Computed values

compound & symmetry & case & functional & result & experiment \\
\hline
LaMn₂B₆ & Immm & - & r2SCAN meta-GGA & number of 2p electrons per boron atom in filled states 2.5; barycentre of the filled part of the B 2p band referenced to the Fermi energy -4.89 eV & - \\
LaZn₃Ge₂ & C2/m & - & r2SCAN meta-GGA & reflectance at 450 nm 56 %; reflectance at 550 nm 55 %; reflectance at 633 nm 59 %; reflectance at 650 nm 59 % & - \\
NaCa2IO6 & P21/c & - & r2SCAN meta-GGA & energy offset between the first and second valence bands 0.00 eV & - \\
Cs₂TiSe₃ & Cmcm & - & r2SCAN+rVV10 & electron DOS effective mass 2.9 m₀; N_C (300 K) 1.2e+20 per cm³; splitting between the lowest and second-lowest conduction bands 0.61 eV; hole eff. mass 0.64 m₀; hole density-of-states effective mass 2.6 m₀; effective density of states in the valence band at room temperature 1e+20 per cm³ & - \\
Ba₂AgAl & P2₁/m & - & r2SCAN meta-GGA & ⟨q_Bader⟩(Ba) 1.07 e; ⟨q_Bader⟩(Ag) -1.54 e; ⟨q_Bader⟩(Al) -0.61 e & - \\
CoRhZnSn & F4̄3m & - & HSE06 hybrid DFT & calculated bandgap 0.00 eV & - \\
Y₃PdAl₃Sn₂ & P6̄2m & - & r2SCAN meta-GGA & ⟨V_Bader⟩(Y) 16.6 Å3; ⟨V_Bader⟩(Pd) 29.9 Å3; ⟨V_Bader⟩(Al) 15.8 Å3; ⟨V_Bader⟩(Sn) 35.3 Å3 & - \\
Li₃Mn₂Cl₈ & C2/m & - & r2SCAN+U & number of 3d electrons per manganese atom in filled states 5.1; barycentre of the filled part of the Mn 3d band referenced to the Fermi energy -3.64 eV; number of 3p electrons per chlorine atom in filled states 5.6; barycentre of the filled part of the Cl 3p band referenced to the Fermi energy -2.44 eV & - \\
Ca2Au2GaAl3 & Cm & - & r2SCAN meta-GGA & formation energy from the elements -0.62 eV atom⁻¹ & - \\
Rb₃NpV₂Se₆ & C2/m & - & r2SCAN+rVV10 & shortest V–Se distance 2.65 Å; shortest Np–Se distance 2.83 Å; shortest Rb–Se distance 3.29 Å & - \\
GaHf4Se8 & R-3m & - & r2SCAN+rVV10 & reflectance at 450 nm 41 %; reflectance at 550 nm 38 %; reflectance at 633 nm 34 %; reflectance at 650 nm 32 % & - \\
YMg3Cu & Cmmm & - & r2SCAN meta-GGA & number of 4d electrons per yttrium atom in filled states 2.6; barycentre of the filled part of the Y 4d band referenced to the Fermi energy -1.37 eV; number of 3d electrons per copper atom in filled states 9.8; barycentre of the filled part of the Cu 3d band referenced to the Fermi energy -3.30 eV & - \\
LaPt5Al2 & Immm & - & r2SCAN meta-GGA & volume per atom 17.6 A^3/atom & - \\
Hf₂Pd₈P & Immm & - & r2SCAN meta-GGA & resistivity × MFP, worst axis 59.0 ×10⁻¹⁶ Ω m² & - \\
KBa₂UO₅ & Immm & - & r2SCAN+U & ⟨V_Bader⟩(K) 23.0 Å3; ⟨V_Bader⟩(Ba) 26.0 Å3; ⟨V_Bader⟩(U) 15.2 Å3; ⟨V_Bader⟩(O) 17.4 Å3 & - \\
Rb₂Li₂ThS₄ & C2/m & - & r2SCAN+rVV10 & number of 4p electrons per rubidium atom in filled states 6.0; mean energy of the filled rubidium 4p states measured from the valence band edge -10.00 eV; number of 6d electrons per thorium atom in filled states 2.3; number of 5f electrons per thorium atom in filled states 0.7; mean energy of the filled thorium 5f states measured from the valence band edge -0.75 eV; number of 3p electrons per sulfur atom in filled states 5.0 & - \\
SrIr & Cmcm & 193Ir Mössbauer spectroscopy & r2SCAN meta-GGA & Ir isomer shift relative to Ir metal 2.62 mm/s & - \\
Li₃CoCr₃O₈ & R3̄m & - & r2SCAN+U & shortest Co–O distance 1.89 Å; shortest Cr–O distance 1.99 Å; shortest Li–O distance 2.11 Å & - \\
Y₆Ge₂As₃Te & C2/m & - & r2SCAN+rVV10 & reflectance trough wavelength 550 nm; reflectance at the dip minimum 31 % & - \\
parabrandtite (Ca₂Mn(AsO₄)₂·2H₂O) & - & - & r2SCAN+U & energy above the ground-state hull 0.0 meV/atom; D_calc 3.62 g/cc & density = 3.6 g/cm³ (parabrandtite, calculated from X-ray cell) \\
HgCd₄Te₅ & R3m & - & r2SCAN+rVV10 & number of 5p electrons per tellurium atom in filled states 5.0; mean energy of the filled tellurium 5p states measured from the valence band edge -2.15 eV & - \\
BaYAgTeSe₂ & Cmcm & - & r2SCAN+rVV10 & pressure coefficient of the band gap dE_g/dP -4.4 meV/GPa; calculated V(dE_g/dV) 0.18 eV; calculated a_V (lowest direct gap) -0.50 eV; bulk modulus 40.3 GPa & - \\
Ag3Te2 & P-421m & - & r2SCAN+rVV10 & reflectance trough wavelength 620 nm; reflectance at the dip minimum 18 % & - \\
Nb₄Fe₅Zn & P4/mmm & - & r2SCAN meta-GGA & resistivity × MFP, worst axis 104 ×10⁻¹⁶ Ω m² & - \\